Calculated properties

Task: estimate the DFT (r2SCAN) result for the point defect Al$_{\mathrm{As}}$ (q = 0) (site 1 of 4) in monoclinic Al$_8$As$_7$Sb in C2 (cell size N$_{atoms}$ = 32) (remark: doubtful: the moment doesn't fit the electron count, so bands are partly filled on this k-mesh).
Answer: theoretical largest gap near E$_F$ 0.424 eV and theoretical energy gap between occupied and unoccupied states 0.000 eV

Q: What does HSE06@PBE give for the point defect Ga$_{\mathrm{Al}}$ (q = 0) (site 2 of 2) in trigonal GaAl$_2$Sb$_3$ in P3m1 (cell size N$_{atoms}$ = 24)?
A: The theoretical largest gap near E$_F$ is 1.074 eV and the theoretical energy gap between occupied and unoccupied states is 1.074 eV.

Experiment gives undoped Ga2O3 (C2/m) a band gap of 4.8 eV (approximate).
Q: What does DFT-LDA give for the point defect Sn$_{\mathrm{Ga}}$ (4-fold site) in β-gallium oxide (x_Sn = 12.5%)?
A: The theoretical largest gap near E$_F$ is 1.185 eV and the theoretical energy gap between occupied and unoccupied states is 0.000 eV.

Task: estimate the optB88-vdW result for the point defect Vac$_{\mathrm{Se}}$ (q = 0) (site 3 of 3) in trigonal InGa$_3$Se$_3$S in P3m1 (cell size N$_{atoms}$ = 32).
Answer: theoretical largest gap near E$_F$ 0.358 eV and theoretical energy gap between occupied and unoccupied states 0.358 eV